Simulation summary

| Formula | Symmetry | Case | Theory | Remark | Result |
|---|---|---|---|---|---|
| β-Co2As2O7(1 1 0) surface | - | 5.0 Å thick layer | HLE16 | - | ionization energy 8.24 eV |
| RuCu3Zn4 | P4/mmm | neutral Zn vacancy, 32-atom cell | r2SCAN | - | mean outward shift of the defect site's first shell of neighbours -0.048 Å; largest shift of a host atom 0.153 Å |
| Ba3CaSr4Cd8 intermetallic | R3m | - | HSE06 | - | density of states within about 0.4 eV of the Fermi level 0.741 states/eV per atom; energy of mixing from BaSrCd2 and CaSrCd2 in the R3m structure 3.737 meV/atom |
| RuCo2CuAl4 intermetallic | I4/mmm | (1 0 0) slab, 7.9 Å thick layer | PBEsol | - | work function 4.88 eV |
| strontium rhodium germanide (SrRhGe3) | I4mm | (1 0 0) slab, 8.8 Å thick layer | r2SCAN+SOC | - | work function 3.78 eV |
| Ga4B3P7 | Cm | neutral P monovacancy (V_P) (site 5 of 7), supercell size: 42 atoms | DD-PBE0 | - | calculated widest gap near the Fermi level 0.377 eV; calculated gap between filled and empty levels 0.377 eV; net spin moment of the cell 1 μB; largest spin moment on one atom 0.308 μB |
| InGa2As3 | C2 | (100) surface, 18.4 Å film | HSE06 | - | electron affinity 3.96 eV |
| Ti4MoAl3 intermetallic | P4/mmm | Ge-on-Al substitution (Ge_Al) (site 2 of 3), substitution level 1/12 | BEEF-vdW | - | density of states within about 0.4 eV of the Fermi level 0.786 states/eV per atom |
| Nb4V2Mo3 | P-3m1 | (11-20) surface, 6.7 Å film | PBEsol | doubtful | density of states within about 0.2 eV of the Fermi level 1.293 states/eV per atom |
| Bi2SiO5 | Cmc21 | - | evGW0@r2SCAN | - | calculated widest gap near the Fermi level 4.185 eV; calculated gap between filled and empty levels 4.185 eV |
| Ge4SeTe3 | Pm | neutral Te monovacancy (V_Te) (site 2 of 2), supercell size: 32 atoms | HSE06 | - | calculated widest gap near the Fermi level 0.497 eV; calculated gap between filled and empty levels 0.497 eV |
| Sc6SnPbS | P3m1 | - | LDA (VWN) | - | density of states within about 0.4 eV of the Fermi level 1.167 states/eV per atom |
| sodium gallium iodide (Na4GaI5) | C2/m | - | r2SCAN | doubtful | mean electron mass 0.57 m_e |
| Ti2Sn3S6Se4 | P3m1 | neutral S monovacancy (V_S) (site 2 of 6), 45 atoms per supercell, pure elements as reference | r2SCAN+D3(BJ) | - | defect formation energy 2.24 eV |
| lanthanum yttrium lutetium oxide (La2YLu3O9) | P3m1 | neutral Lu-on-La antisite (Lu_La) (site 2 of 2), supercell size: 60 atoms | r2SCAN | - | mean outward shift of the defect site's first shell of neighbours -0.054 Å |
| In5As2Sb3 | C2/m | - | MACE-MPA-0 (machine-learned potential) | without LO-TO splitting | top optical phonon 129 cm-1 |
| Bi3GaO6 | P21/c | F substituting for O (site 2 of 3), 1 in 24 | PBEsol | - | substitution energy -0.57 eV |
| Sr4IrAu intermetallic | P4/mmm | (1 0 1) slab, 12.7 Å thick layer | HSE06 | - | calculated band gap 0.00 eV |
| Sr2TiPtO6 | I4/m | (100) surface, 8.2 Å film | HISS | doubtful: it includes the strain energy of another functional's geometry | surface energy 1.53 J/m2 |
| Hg2CuTi-type Mn2CoGe | - | Zn-on-Ge substitution (Zn_Ge), substitution level 1/8 | PBEsol+DMFT | - | largest lasting moment of a d shell in the paramagnet 2.745 μB; largest instantaneous moment of a d shell 3.080 μB |
| TaW2Mo intermetallic | Imm2 | (0 1 0) slab, 9.0 Å thick layer | vdW-DF3-opt1 | doubtful | density of states within about 0.2 eV of the Fermi level 0.675 states/eV per atom |
| Pd2Al intermetallic | I4/mmm | (1 1 0) slab, 14.5 Å thick layer | r2SCAN | - | surface energy 1.52 J/m2 |
| Cd2Zn3Se2Te3 | Cm | (010) surface, 8.6 Å film | PBEsol | - | surface energy 0.32 J/m2 |
| HfVSe3Te | Cm | sheet, 1-layer slab | HISS | - | calculated band gap 0.00 eV |